Simulation summary

[r²SCAN] substitutional F at the O site in a-InGaZnO with In:Ga:Zn = 3:1:2, charge +1, as a fluoride ion, with F bonded to In at 2.12 Å, In at 2.32 Å, In at 2.40 Å, In at 2.43 Å (remark: a learned potential made the glass): highest local vibrational mode frequency of the defect (harmonic, frozen host) = 423 cm-1, atoms-in-molecules (AIM) charge on that fluorine atom = -0.80 e